Calculated properties

Crystal, Space group, System, Functional, "Nearest-neighbour Sr–Ge distance, charge state 0 [Å]", Sr dopant offset from the lattice site at q = 0 [Å], "Nearest-neighbour Sr–Ge distance, charge state -1 [Å]", Sr dopant offset from the lattice site at q = -1 [Å], "Nearest-neighbour Sr–Si distance, charge state -2 [Å]", Sr dopant offset from the lattice site at q = -2 [Å]
tetragonal GeSi3, P-4m2, "Sr at the Si position (SrSi), ordered alloy, host site 2g (neighbors: 2 × Si, 2 × Ge, ⟨d⟩ = 2.38 Å)", r²SCAN, 2.92, 1.09, 2.98, 1.03, 2.89, 1.02